DFT results

fcc Cd | PBEsol (remark: doubtful) | mean Fermi velocity ⟨v<sub>F</sub>⟩ 14.53 10⁵ m/s
hexagonal EuGe<sub>2</sub> [P6/mmm, no. 191] | LDA | mean Fermi velocity ⟨v<sub>F</sub>⟩ 3.230 10⁵ m/s | largest local magnetic moment (spin contribution) 6.492 μB
orthorhombic Ni<sub>3</sub>Pd [Cmmm, no. 65], under 8 GPa | PBE | mean Fermi velocity ⟨v<sub>F</sub>⟩ 2.921 10⁵ m/s | spin polarization P close to the Fermi level -63.97 % | largest local magnetic moment (spin contribution) 0.665 μB
hcp Co [P63/mmc], +3.6% biaxial strain in the (0001) plane | PBEsol (remark: doubtful) | mean Fermi velocity ⟨v<sub>F</sub>⟩ 3.326 10⁵ m/s
tetragonal CuSiSb<sub>2</sub> [P4/mmm, no. 123], under 2 GPa | rSCAN (remark: doubtful) | mean Fermi velocity ⟨v<sub>F</sub>⟩ 10.51 10⁵ m/s
orthorhombic FeCo<sub>3</sub> [Pmm2, no. 25], under biaxial strain of -3% in the (010) plane, other dimensions fixed | PBE | mean Fermi velocity ⟨v<sub>F</sub>⟩ 2.309 10⁵ m/s | largest local magnetic moment (spin contribution) 2.401 μB | ΔE vs. the undeformed cell 34.13 meV/atom | mean in-plane stress σ<sub>∥</sub> (positive = tensile) -17.89 GPa
CuAl3 [R-3m], +0.5% biaxial strain in the (11-20) plane | PBE (remark: doubtful) | mean Fermi velocity ⟨v<sub>F</sub>⟩ 10.23 10⁵ m/s | mean in-plane stress σ<sub>∥</sub> (positive = tensile) 0.539 GPa
hexagonal NbP [P-6m2, no. 187] | PBE | mean Fermi velocity ⟨v<sub>F</sub>⟩ 3.087 10⁵ m/s
trigonal Ag<sub>2</sub>AuSn [P3m1, no. 156], under biaxial strain of +1% in the (0001) plane | LDA | mean Fermi velocity ⟨v<sub>F</sub>⟩ 10.59 10⁵ m/s
rhombohedral PdCoOS [R3m, no. 160], under biaxial strain of +2% in the (11-20) plane | WC | mean Fermi velocity ⟨v<sub>F</sub>⟩ 2.487 10⁵ m/s | ΔE vs. the undeformed cell 11.03 meV/atom | mean in-plane stress σ<sub>∥</sub> (positive = tensile) 6.745 GPa
cubic Zn<sub>2</sub>CdPb [F-43m, no. 216] | PBEsol | mean Fermi velocity ⟨v<sub>F</sub>⟩ 10.17 10⁵ m/s
trigonal AgGaOS [P3m1, no. 156] | PBE (remark: doubtful) | mean Fermi velocity ⟨v<sub>F</sub>⟩ 2.612 10⁵ m/s